Compound & Symmetry & Case & experiment & Functional & Remark & Result \\
\hline
MgMoO4 & P4/nbm, No. 125 & - & MgMoO4 (C2/m): formation enthalpy = -329.9 kcal/mol (298 K) & DFT (PBEsol) & - & enthalpy of formation -2.3 eV atom⁻¹ \\
AlB2-type ScB2 & P6/mmm & Mg substituting for Sc, 1 in 8 & - & MACE-MPA-0 (machine-learned potential) & - & energy of substitution 2.1 eV \\
Ga2AlNP2 & Cm, No. 8 & neutral P self-interstitial, 36-atom supercell, elemental reference states & - & HSE06 hybrid DFT & doubtful: it includes the strain energy of another functional's geometry & formation enthalpy -1.7 eV \\
Ge2Si7C & R3m, No. 160 & neutral missing Si atom (site 5 of 7), 30-atom supercell, elemental reference states & - & DFT (PBEsol) & - & formation enthalpy 1.3 eV \\
tiemannite (HgSe) & - & P-for-Hg substitution, substituted fraction x = 1/16 & - & mBEEF & doubtful: it includes the strain energy of another functional's geometry & energy of substitution 2.7 eV \\
GdVO4 & - & (100) film, about 7 Å thick, with Se for the outermost O & - & DFT (PBEsol) & - & EA 4.7 eV \\
Pd2AuCu3 & P4/mmm, No. 123 & (110)-oriented surface, thickness t = 8.6 Å & - & HSE06 hybrid DFT & - & computed bandgap 0.0 eV \\
MgSbSe2I & C2/m & (100) surface, 13.2 Å film & - & HSE06 hybrid DFT & - & EA 4.4 eV \\
Ti6CSb & R-3, No. 148 & Sn-for-Sb substitution, substituted fraction x = 1/4 & - & PET-OMat-S (machine-learned potential) & - & energy of substitution 0.3 eV \\
Ca2BiAs & P4/mmm, No. 123 & neutral Bi antisite on the As site, 32-atom supercell, elemental reference states & - & r²SCAN+rVV10 & doubtful & formation enthalpy 0.8 eV \\
Ag3SbF12 & P-1, No. 2 & neutral missing F atom (site 1 of 6), 32 atoms/cell & - & r2SCAN meta-GGA & - & average outward displacement of the defect's nearest neighbors 0.136 angstrom; maximum host-atom displacement 0.384 angstrom \\
Ta3NbS10 & P1 & - & - & PET-OMAD-S (machine-learned potential) & - & enthalpy of formation -0.8 eV atom⁻¹ \\
GaB5P6 & Cm, No. 8 & neutral B antisite on the P site (site 3 of 6), 24 atoms/cell & - & HSE06 hybrid DFT & - & computed largest spacing between adjacent energy levels near the Fermi level 0.435 eV; computed energy gap between occupied and unoccupied states 0.000 eV \\
Hf4Pd & I4/mmm, No. 139 & - & - & BLYP & doubtful: it includes the strain energy of another functional's geometry & enthalpy of formation -0.3 eV atom⁻¹ \\
Ni5As & C2/m & (110) surface, 8.1 Å film & - & r²SCAN+rVV10 & - & E_vac − E_F 5.0 eV \\
GaBN2 & P3m1 & - & - & mTASK & - & computed bandgap 4.5 eV \\